Calculated properties

Q: What does PBEsol ΔSCF on r2SCAN+rVV10 geometries give for a C atom (bonded to 2 H, C and Al, and to Ru of the surface; one of 2 alike) of intact adsorbed AlEt3 on clean Ru(0001) surface (coverage 0.99 per nm²) (remark: not checked against measurements; partly dissociated, with a bond stretched by over 18%)?
A: The core-level C 1s binding-energy shift (relative to C bonded to 2 H, C and Al in gaseous AlEt3, after adding the adsorbate-free surface's work function) is -0.22 eV.

Task: estimate the r2SCAN ΔSCF on r2SCAN+rVV10 geometries result for a C atom (in CH3Cl2Si; bonded to 3 H and Si) of reacted SiMeCl3 (split into CH3Cl2Si (on Si) and Cl (on Si)) on bare Si(100), with buckled dimers (p(2×2)) (coverage 0.85 per nm²) (remark: not checked against measurements; other products may be lower).
Answer: core-level C 1s binding-energy shift (relative to C bonded to 3 H and Si in gaseous SiMeCl3) -1.47 eV, initial-state part of the C 1s shift (relative to C bonded to 3 H and Si in gaseous SiMeCl3) 0.07 eV and final-state (screening) part of the C 1s shift (relative to C bonded to 3 H and Si in gaseous SiMeCl3) -1.54 eV

Task: estimate the PBEsol ΔSCF on r2SCAN+rVV10 geometries result for a C atom (in C6H18N3Zr; bonded to 3 H and N; C-N 1.47 Å; one of 5 alike) of reacted ZrCp(NMe2)3 (split into C6H18N3Zr (on Al and O) and C5H5 (on Al)) on bare α-Al2O3 (0001) substrate (coverage 0.73 per nm²) (remark: not checked against measurements; other products may be lower).
Answer: C 1s binding energy shift with respect to C bound to 3 H and one N in gas-phase CpZr(NMe2)3 0.07 eV

Task: estimate the r2SCAN ΔSCF on r2SCAN+rVV10 geometries result for a C atom (in C6H18HfN3; bonded to 3 H and N; one of 6 alike) of the adsorbed product of the step S-H* + Hf(NMe2)4 → S-Hf(NMe2)3* + HNMe2 on zinc-blende ZnS(110), with one H2S for each top Zn, a third of them split into SH and H (coverage 0.82 per nm²) (remark: not checked against measurements; the surface is metastable, as it has a lower form; the product may have lower forms).
Answer: C 1s XPS peak shift in binding energy, with C bonded to 3 H and one N in vapor-phase Hf(NMe2)4 set to zero -0.75 eV, initial-state C 1s CLS vs C bonded to 3 H and N in Hf(NMe2)4(g) 0.12 eV and final-state contribution to the C 1s binding energy shift relative to C bonded to 3 H and N in gas-phase Hf(NMe2)4 -0.87 eV

Task: estimate the HSE06 ΔSCF on r2SCAN+rVV10 geometries result for a C atom (in C6H6N; bonded to H and 2 C; one of 5 alike) of the adsorbed product of the step OH* + aniline → NHPh* + H2O on hydroxylated β-Ga2O3(010), with 5.8 terminal OH and 5.8 bridging OH per nm² (coverage 0.73 per nm²) (remark: not checked against measurements; the product may have lower forms).
Answer: core-level C 1s binding-energy shift (relative to C bonded to H and 2 C in gaseous aniline, 1.39 and 1.40 Å from its heavy neighbours) -1.14 eV

Q: What does RPBE ΔSCF on r2SCAN+rVV10 geometries give for a C atom (bonded to O and 2 C) of intact adsorbed hexafluoroacetylacetone (enol) on bare C54-TiSi2(001) (coverage 0.64 per nm²) (remark: not checked against measurements; the thin slab distorts; the surface is metastable, as it has a lower form)?
A: The core-level C 1s binding-energy shift (relative to C bonded to O and 2 C in gaseous Hhfac, 1.23, 1.43 and 1.54 Å from its heavy neighbours, after adding the adsorbate-free surface's work function) is -4.22 eV.

Task: estimate the r2SCAN ΔSCF on r2SCAN+rVV10 geometries result for a C atom (in C2H5S; bonded to 3 H and C) of the adsorbed product of the step OH* + EtSH → SEt* + H2O on hydroxylated anatase TiO2(001), with 4.7 terminal OH per nm² (coverage 0.78 per nm²) (remark: not checked against measurements; the real surface's full reconstruction is left out; the product may have lower forms).
Answer: C 1s core-electron binding energy shift (ΔCEBE) from C bonded to 3 H and C in an isolated EtSH molecule -1.08 eV, initial-state part of the C 1s shift (relative to C bonded to 3 H and C in gaseous EtSH) 0.18 eV and final-state (screening) part of the C 1s shift (relative to C bonded to 3 H and C in gaseous EtSH) -1.26 eV

Task: estimate the HSE06 ΔSCF on r2SCAN+rVV10 geometries result for a C atom (in C5H13AlO; bonded to H, O and 2 C) of reacted AlMe2(OiPr) (inserted into a surface Si-O bond) on dried amorphous SiO2 substrate with exposed, strained silicon sites and 1.4 × 10¹⁴ free OH groups per cm² (coverage 0.69 per nm²) (remark: not checked against measurements; one small patch, and a learned potential made the glass; the surface is metastable, as it has a lower form; other products may be lower).
Answer: C 1s binding energy shift relative to C bonded to H, O and 2 C in gas-phase AlMe2(OiPr) 1.38 eV

Task: estimate the PBEsol ΔSCF on r2SCAN+rVV10 geometries result for a C atom (bonded to 3 H and N; C-N 1.46 Å; one of 8 alike) of intact adsorbed Ta(NMe2)5 on Ir(111) slab with a p(2×2) array of O adatoms in threefold fcc positions (¼ monolayer) (coverage 0.98 per nm²) (remark: not checked against measurements; at best metastable, as a reacted form is lower).
Answer: ΔBE(C 1s) vs. C bonded to 3 H and N in Ta(NMe2)5(g), after adding the work function Φ of the adsorbate-free surface 0.46 eV

Q: What does r2SCAN ΔSCF on r2SCAN+rVV10 geometries give for a C atom (bonded to 3 H and N; one of 2 alike) of intact adsorbed SiH3(NMe2) on clean RuAl(110) (coverage 1.00 per nm²) (remark: not checked against measurements; at best metastable, as a reacted form is lower)?
A: The core-level C 1s binding-energy shift (relative to C bonded to 3 H and N in gaseous SiH3(NMe2), after adding the adsorbate-free surface's work function) is -1.00 eV, the initial-state part of the C 1s shift (relative to C bonded to 3 H and N in gaseous SiH3(NMe2), after adding the adsorbate-free surface's work function) is 1.23 eV and the final-state (screening) part of the C 1s shift (relative to C bonded to 3 H and N in gaseous SiH3(NMe2), after adding the adsorbate-free surface's work function) is -2.23 eV.

Q: What does PBEsol ΔSCF on r2SCAN+rVV10 geometries give for a C atom (bonded to 3 H and C) of intact adsorbed Pt(MeCp)Me3 on clean TiN(100) (coverage 0.86 per nm²) (remark: not checked against measurements; partly dissociated, with a bond stretched by over 18%)?
A: The core-level C 1s binding-energy shift (relative to C bonded to 3 H and C in gaseous Pt(MeCp)Me3, after adding the adsorbate-free surface's work function) is -2.28 eV.

Task: estimate the RPBE ΔSCF on r2SCAN+rVV10 geometries result for a C atom (in C2H6N; bonded to 3 H and N; one of 2 alike) of the adsorbed product of the step Ti(NMe2)4 → Ti(NMe2)3* + NMe2* on clean W(110) surface (coverage 0.88 per nm²) (remark: not checked against measurements; the product may have lower forms).
Answer: Fermi-referenced C 1s BE plus the adsorbate-free surface's work function, minus the 1s BE of carbon bonded to 3 H and N in gas-phase TDMAT -0.81 eV

Task: estimate the r2SCAN ΔSCF on r2SCAN+rVV10 geometries result for a C atom (in C9H24HfN3; bonded to 2 H, N and C; one of 3 alike) of the adsorbed product of the step O-H* + Hf(NEtMe)4 → O-Hf(NEtMe)3* + HNEtMe on hydroxylated monoclinic ZrO2(-111), with 4.5 bridging OH per nm² (coverage 0.75 per nm²) (remark: not checked against measurements; the product may have lower forms).
Answer: C 1s BE shift from C with 2 H, N and C as bonded neighbors in TEMAH vapor -0.68 eV, initial-state part of the C 1s shift (relative to C bonded to 2 H, N and C in gaseous Hf(NEtMe)4) 0.43 eV and final-state (screening) part of the C 1s shift (relative to C bonded to 2 H, N and C in gaseous Hf(NEtMe)4) -1.11 eV

Q: What does PBEsol ΔSCF on r2SCAN+rVV10 geometries give for a C atom (in C6H17HfN2O; bonded to 3 H and C; one of 2 alike) of the adsorbed product of the step O-Hf(NEtMe)3* + H2O → O-Hf(NEtMe)2(OH)* + HNEtMe (earlier: Hf(NEtMe)4 binds at O-H and loses NEtMe as HNEtMe) on hydroxylated monoclinic HfO2(-111), with 2.3 terminal OH and 2.3 bridging OH per nm² (coverage 0.76 per nm²) (remark: not checked against measurements; the product may have lower forms)?
A: The shift in C 1s binding energy from that of C bonded to 3 H and another C in tetrakis(ethylmethylamino)hafnium vapour is -0.10 eV.

Task: estimate the RPBE ΔSCF on r2SCAN+rVV10 geometries result for a C atom (bonded to H and 2 C, and to Mo of the surface; C-C 1.43 to 1.46 Å, C-surface Mo 2.21 Å; one of 2 alike) of intact adsorbed benzaldehyde on clean Mo(110) surface (coverage 0.89 per nm²) (remark: not checked against measurements).
Answer: core-level C 1s binding-energy shift (relative to C bonded to H and 2 C in gaseous benzaldehyde, 1.38 and 1.39 Å from its heavy neighbours, after adding the adsorbate-free surface's work function) -2.17 eV

Q: What does RPBE ΔSCF on r2SCAN+rVV10 geometries give for a C atom (bonded to H, O and 2 C) of intact adsorbed iPrOH on bare Cu(111) (coverage 1.14 per nm²) (remark: not checked against measurements)?
A: The core-level C 1s binding-energy shift (relative to C bonded to H, O and 2 C in gaseous iPrOH, after adding the adsorbate-free surface's work function) is -1.15 eV.